crystal, symmetry, system, method, remark, result
Ga-Zn-O in the amorphous phase (Ga:Zn at. ratio 2:1), -, "Zn atom (with a share of the trapped electrons; neighbours O at 1.90, 1.97 and 2.03 Å; nearest metal Ga at 2.46 Å; 1.51 Å from the defect) at an O vacancy (charge 0; the missing O was bonded to 2 Ga and 1 Zn; nearest metals Zn at 1.5 Å, Ga at 1.6 Å, Ga at 1.8 Å, Ga at 3.1 Å and Ga at 3.3 Å)", r2SCAN, a learned potential made the glass, gain of s electrons in the atom's sphere (relative to the same atom without the defect) 0.06
"T4-type C adatom (directly above a second-layer C) with a dangling bond backed by three Si, near SiO2 on the polar faces of 4H-SiC", -, "0.5 Å into the amorphous SiO2 from interface 1, the Si face, (0001), of 4H-SiC against SiO2, total charge 0, reaction: C• + HF → C-F + H", LC-ωPBE, "one path at one site in one model; the released atom ends up bonded, not free; an end point may not be fully relaxed; the path dips below its start; not checked against measurements", reaction energy (final less initial state) -0.63 eV
parallel GaSe bilayer along the AbbA BccB → AbbA CaaC sliding path, -, "under a vertical pressure of 1 GPa, sites lettered from the bottom, anions in capitals", LDA, the same calculation in r2SCAN+rVV10 missed its lab check, width of a shear domain wall (Frenkel-Kontorova model) 3.27 nm
C, Fd-3m, "Mg on C's site next to interstitial H, net spin 2 μB at charge +1 and 1 μB at charge 0", DD-r2SCAN, "such barriers missed their lab check, and real ones can be far lower", Marcus capture barrier (hole capture at charge 0) 1.69 eV
hexagonal tantalum disilicide, No. 180, "freestanding 1.2 nm thick membrane with (10-10) surface orientation, made, 17 atomic layers, both faces Si-terminated and cut 0.66 Å above the next Si layer, 300 K, current along [1-210]", PBEsol + non-self-consistent spin-orbit coupling on rescaled r2SCAN geometries, not checked against measurements, ballistic conductance per width 3.70 G₀/nm; ballistic conductance per cross-sectional area 0.240 ×10¹⁵ S/m²; ratio to the bulk's ballistic conductance per area 0.646; ratio to the bulk's conductivity (at the same constant relaxation time) 0.318
ferroelectric orthorhombic hafnia, -, "pair made of F at the O position and F at the O position, charge +1, spin 1/2, on the O site with 3 Hf at a mean 2.10 Å and the O site with 3 Hf at a mean 2.10 Å, about C1 symmetry, nucleus: Hf with 7 O at 2.07 to 2.25 Å, 3.18 Å from the atom with the most spin", DD-PBE0 on HSE06 geometries, this charge is never the stable one; the electron may be partly the host's own, net spin on the atom (in its Voronoi cell) 0.212 electrons
clean C54-TiSi2(001) slab, -, "O atom (bonded to C; O-C 1.15 Å; one of 2 alike) of intact adsorbed Mo(CO)6, coverage 0.64 per nm²", PBEsol ΔSCF on r2SCAN+rVV10 geometries, "its lab check passed, but had no case like this; the thin slab distorts; the surface is metastable, as it has a lower form; at best metastable, as a reacted form is lower; a charge-transfer final state, so the main line may lie higher", "core-level O 1s binding energy (from the Fermi level, calibrated to one measured line) 532.74 eV"
"hydroxylated monoclinic ZrO2(-111), with 4.5 bridging OH per nm²", -, "surface Zr atom (bonded to 8 O; 1.9 Å below the adsorbate-free surface's top heavy atom) beside intact adsorbed BCl3, coverage 0.75 per nm²", r2SCAN ΔSCF on r2SCAN+rVV10 geometries, "its lab check passed, but had no case like this; its calibration, in a metal, may not carry over; a bond of the surface opens; less sure for a transition metal in a compound", "core-level Zr 3d5/2 binding energy (from the vacuum level of the adsorbate-free surface, calibrated to one measured line) 186.31 eV"
amorphous InGaZnO4 (a-InGaZnO4), -, "Ga atom (neighbours O at 1.91, 1.93, 2.05, 2.07 and 2.13 Å; H at 1.62 Å; nearest metal In at 2.97 Å; 1.62 Å from the defect) at an O vacancy with one H 3.5 Å away (charge -1; as H on metal; the missing O was bonded to 3 In and 1 Ga; the metals nearest to the vacant site are In at 1.6 Å, In at 1.8 Å, In at 2.2 Å, Zn at 3.5 Å and Ga at 3.6 Å)", HSE06 on r2SCAN geometries, "such values missed their lab check; a learned potential made the glass; metals trap two of the electrons, and in HSE06 such forms are almost never as stable as charge +1; the sign means little, as η is near 1", quadrupole coupling C_Q of ⁷¹Ga 19.5 MHz; field-gradient asymmetry η 0.94
NO surface species on a Ni2Al3(10-11) slab with aluminum termination, -, -, rev-vdW-DF2, -, zero-point energy change on adsorption 0.05 eV; net Bader charge on the adsorbate -2.53 e; work function change on adsorption (one adsorbate per 1.21 nm²) 0.20 eV; highest harmonic wavenumber of the adsorbate 662 cm-1
beta-gallium(III) oxide, No. 12, "pair made of S at the O position and a missing O atom, on the O site with 3 Ga neighbours at a mean 1.91 Å and the O site with 3 Ga neighbours at a mean 1.91 Å, net spin 1 μB at charge +1 and 0 μB at charge 0, in a metastable form at charge 0", HISS, "one charge is never the lowest (negative U); one vibration describes it poorly; the host also self-traps holes; such barriers missed their lab check, and real ones can be far lower", classical capture barrier from the configuration-coordinate curves (hole capture at charge 0) 0.84 eV; Marcus capture barrier (hole capture at charge 0) 0.56 eV
gaseous Hf(SiH3)(NMe2)3, -, name: tris(dimethylamido)(silyl)hafnium, binary-encounter-Bethe (BEB) theory on G0W0 levels//ωB97X-D3(BJ), not checked against measurements, "electron-impact ionization rate coefficient (Maxwellian electrons, kT = 2 eV) 1.6e-15 m³/s; electron-impact ionization rate coefficient (Maxwellian electrons, kT = 3 eV) 1.1e-14 m³/s; electron-impact ionization rate coefficient (Maxwellian electrons, kT = 5 eV) 5.9e-14 m³/s; electron-impact ionization rate coefficient (Maxwellian electrons, kT = 10 eV) 2.8e-13 m³/s"
the aqueous cleavage of the Si-Ge bond of SiH(GeH3)(OH)-GeH3 (a cluster model of SiGe) by NH2O⁻, -, "3 further explicit waters, etchant at 1 mol/L, associative path", ωB97M-V/SMD//B3LYP-D4, this method missed its lab check, electronic energy of the product complex relative to the separated reactants -147.4 kJ/mol
amorphous In-Ga oxide (In:Ga = 1:1), -, "O atom (bonded to 2 In and 1 Ga; 3.09 Å from the defect) at an O vacancy (charge +2; the missing O was bonded to 3 In; nearest metals In at 2.7 Å, In at 2.7 Å, Ga at 2.8 Å, In at 2.9 Å and In at 3.2 Å)", HSE06 on r2SCAN geometries, such values missed their lab check; a learned potential made the glass, quadrupole coupling C_Q of ¹⁷O 5.40 MHz
bare Cu(111) surface, -, "C atom (bonded to 2 H and 2 C; one of 2 alike) of intact adsorbed BuNH2, coverage 1.14 per nm²", PBEsol ΔSCF on r2SCAN+rVV10 geometries, not checked against measurements; the hole is probably overscreened in this small cell, "core-level C 1s binding-energy shift (relative to C bonded to 2 H and 2 C in gaseous BuNH2, a mean over 2 such atoms, after adding the adsorbate-free surface's work function) -0.58 eV"
HZO, No. 7, "C at the O position, on the O site with 1 Hf + 2 Zr neighbours at a mean 2.11 Å, net spin 1 μB at charge +1 and 0 μB at charge 0, in a metastable form at charge +1", HISS, "one charge is never the lowest (negative U); such barriers missed their lab check, and real ones can be far lower", classical capture barrier from the configuration-coordinate curves (electron capture at charge +1) 0.80 eV; Marcus capture barrier (electron capture at charge +1) 0.60 eV
*CH3CHCHCH2 → *CH2CHCHCH2 + *H over Rh(100), -, -, harmonic transition-state theory on rev-vdW-DF2, this method missed its lab check on barriers, "log10 of the forward rate constant in s⁻¹ (200 °C) 10.3; log10 of the forward rate constant in s⁻¹ (300 °C) 10.7; log10 of the forward rate constant in s⁻¹ (400 °C) 10.9; log10 of the backward rate constant in s⁻¹ (300 °C, per site at unit coverages) 6.3"
solid Os(tfac)2(CO)2, -, "molecular crystal, space group P-1, 2 formula units per primitive cell, hypothetical packing copied from the Ru analogue, an ordered model of a disordered crystal", r2SCAN-D4//rev-vdW-DF2, "the same calculation in rev-vdW-DF2 missed its lab check on differences between like compounds; melting and decomposition are ignored; this method overstates metal-organics' vapor pressures, on average over tenfold", log10 of the vapor pressure in Pa (25 °C) -0.1; log10 of the vapor pressure in Pa (75 °C) 2.4; log10 of the vapor pressure in Pa (125 °C) 4.3; sublimation temperature at a vapor pressure of 1 Torr 341 K
bare Nb(110), -, "ordered monolayer of the carboxylic acid C11H5F17O2 (R-COOH → RCOO* + ½ H2, R = 1H,1H,2H,2H-perfluorodecyl), 3.26 molecules per nm², 1 per cell", rev-vdW-DF2, "this kind of calculation missed its lab check; a carboxylate has bent over, and binds through its carbon too", "monolayer thickness (from the uncoated surface's top atom to the molecules', not counting H) 13.6 Å"
sapphire (aluminum oxide), -, "pair made of Mg at the Al position and Zn at the Al position, charge -1, spin 1/2, about C1 symmetry, nucleus: Al with 6 O at 1.86 to 1.97 Å, 1.86 Å from the atom with the most spin", PBEsol on HSE06 geometries, "HSE06, which gave the structure, may spread the hole too far", quadrupole coupling eQVzz/h of ²⁷Al -1.16 MHz; net spin on the atom (in its Voronoi cell) -0.002 electrons
diamond-cubic Ge, Fd-3m, "Bi on Ge's site next to P on Ge's site, net spin 1 μB at charge +1 and 0 μB at charge 0", HSE06, "one charge is never the lowest (negative U); it has rearranged away from the named sites; one vibration describes it poorly; such barriers missed their lab check, and real ones can be far lower", classical capture barrier from the configuration-coordinate curves (hole capture at charge 0) 0.12 eV
α-cristobalite SiO2(101) slab with single (Q3) silanols at a coverage of 4.9 nm⁻², -, "Sb atom (in C4H11N2Sb; bonded to 2 N, and to O of the surface) of the adsorbed product of the step O-Sb(NMe2)2* + H → O-Sb(NMe2)(NMeCH2)* + H2 (earlier: Sb(NMe2)3 binds at O-H and loses NMe2 as HNMe2), coverage 0.61 per nm²", HSE06 ΔSCF on r2SCAN+rVV10 geometries, "its lab check passed, but had no case like this; its calibration, in a metal, may not carry over; the product may have lower forms; less sure, as electrons probably drifted into a level that the hole pulls down", "core-level Sb 3d5/2 binding energy (from the vacuum level of the adsorbate-free surface, calibrated to one measured line) 535.77 eV"
non-crystalline HfO2 layer over a non-crystalline InGa3Zn2O8 underlayer, -, Ga atom (bonded to 5 O at 1.84 to 2.08 Å; 2.5 Å from the defect's centre; 5.7 Å into the amorphous InGa3Zn2O8 from the other interface) at an O vacancy with added 2 H (charge +4; 6.2 Å into the amorphous InGa3Zn2O8 from the interface) in a stack, HSE06 ΔSCF, atoms' shifts narrowly missed their lab check; one small model of the interface; includes a wider rearrangement of the stack; atoms move off their sites; the passivant doesn't stay bonded at the defect, core-level Ga 2p binding-energy shift (relative to the mean line inside the amorphous InGa3Zn2O8 without the defect) 0.62 eV
an O vacancy near the interface of orthorhombic Hf0.5Zr0.5O2(100) on amorphous SiO2, -, "1.8 Å into the orthorhombic Hf0.5Zr0.5O2 from interface 1, total charge +2, reaction: H in the O vacancy + H on a nearby anion → the vacancy + H2", HISS, one path at one site in one model; the vacancy has moved by the end; may include a change elsewhere in the stack; the reactants have a lower arrangement; not checked against measurements, reaction energy (final less initial state) -3.10 eV